First-principles data

Q: What does r²SCAN give for a (100)-oriented surface of V3Ru4Ni (I4/mmm, tetragonal) (6.3 Å film)?
A: The vacuum work function is 4.89 eV.

Q: What does r²SCAN give for the (11-20) surface of BaLa2Pt (R-3m) (8.4 Å film)?
A: The vacuum work function is 2.62 eV.

Q: What does WC give for the (101) surface of Pd5Cu4 (I4/mmm) (10.1 Å film)?
A: The vacuum work function is 4.82 eV.

Q: What does r²SCAN give for a (100) film of La3Pd (about 7 Å thick, with Y for the outermost La)?
A: The vacuum work function is 2.99 eV.

Q: What does r²SCAN+SOC give for a (11-20)-oriented surface of BaLaZn2Si2 (P-3m1, trigonal) (8.5 Å film)?
A: The vacuum work function is 2.98 eV.

Q: What does DFT-LDA give for a (110)-oriented surface of Y5Bi4Se (I4/m, tetragonal) (20.6 Å film)?
A: The vacuum work function is 3.75 eV.

Task: estimate the GGA-PBEsol result for a (100)-oriented surface of HfGeSe (P4/nmm, tetragonal) (3.7 Å film) (remark: doubtful).
Answer: vacuum work function 4.50 eV

Q: What does HSE give for the (10-10) surface of delta-Pd2Al3 (P-3m1) (7.3 Å film)?
A: The vacuum work function is 4.54 eV.

Task: estimate the GGA-PBEsol result for a (10-10)-oriented surface of Pt2AuSn6 (P-31m, trigonal) (17.3 Å film).
Answer: vacuum work function 4.35 eV

Q: What does rMS-RPBEl give for the (10-10) surface of Ag5Se (P-62m) (8.7 Å film)?
A: The vacuum work function is 4.02 eV.

Task: estimate the HISS result for a (101)-oriented surface of CuAl5 (P4/mmm, tetragonal) (10.9 Å film).
Answer: vacuum work function 4.16 eV

Q: What does optB86b-vdW give for the (0001) surface of TiMo4 (R-3m) (9.1 Å film)?
A: The vacuum work function is 4.13 eV.

Q: What does DFT-LDA give for the (110) surface of Ni2AgSi (P4/mmm) (5.8 Å film)?
A: The vacuum work function is 4.82 eV.

Task: estimate the GGA-PBEsol result for the (11-20) surface of In4PAs3 (R-3m) (4.0 Å film).
Answer: vacuum work function 4.67 eV

Task: estimate the DFT-LDA result for a (110) film of RuB2 (about 7 Å thick, with Al for the outermost B).
Answer: vacuum work function 3.95 eV

Q: What does HSE give for a (100)-oriented surface of TiNb7 (I4/mmm, tetragonal) (11.5 Å film)?
A: The vacuum work function is 4.66 eV.

Q: What does HISS give for a (100)-oriented surface of orthorhombic CrB (5.8 Å film)?
A: The vacuum work function is 4.14 eV.
Experimentally, CrB (Cmcm) has a work function of 3.03 eV (298 K).

Q: What does r²SCAN give for a (10-10)-oriented surface of Ti3Pd3Ge2Si (P-62m, hexagonal) (17.0 Å film)?
A: The vacuum work function is 3.70 eV.

Task: estimate the WC result for a (010)-oriented surface of V3Al (Cmmm, orthorhombic) (8.5 Å film).
Answer: vacuum work function 4.59 eV

Task: estimate the HISS result for a (10-10)-oriented surface of NiAs-type CoS (11.4 Å film).
Answer: vacuum work function 5.29 eV
Experiment gives CoS (P63/mmc) a work function of 4.21 eV (powder, UPS).

Task: estimate the GGA-PBEsol result for a (100)-oriented surface of Sc6Zr2O (C2/m, monoclinic) (11.6 Å film).
Answer: vacuum work function 3.41 eV

Q: What does BEEF-vdW give for a (111)-oriented surface of Ti6Al2C (Fm-3m, cubic) (9.4 Å film)?
A: The vacuum work function is 4.46 eV.

Task: estimate the HSE result for a (100)-oriented surface of Hf2CoGe2 (P4/mbm, tetragonal) (9.3 Å film).
Answer: vacuum work function 3.87 eV

Task: estimate the rev-vdW-DF2 result for a (010)-oriented surface of NbW3Mo (Fmm2, orthorhombic) (4.5 Å film).
Answer: vacuum work function 4.88 eV